* bare Mo(110) versus amorphous SiO2 with 4.1 OH per nm², initial uptake of WCl5 with no inhibitor, precursor at 10 Pa: transition-state theory on optB88-vdW//r²SCAN+rVV10 (no better than guessing on published processes) (remark: r2SCAN+rVV10 missed its lab check on sticking probabilities; first steps on ideal surfaces, not a film's selectivity; one patch of a glass that a learned potential made; the slab has a lower form; this approach missed its lab check on selectivity; uptake on Mo(110) may be too high) log10 uptake rate on Mo(110) minus log10 uptake rate on SiO2 at 250 °C 0.1, log10 uptake rate on Mo(110) minus log10 uptake rate on SiO2 at 400 °C 0.7, log10 uptake rate on Mo(110) minus log10 uptake rate on SiO2 at 550 °C 1.2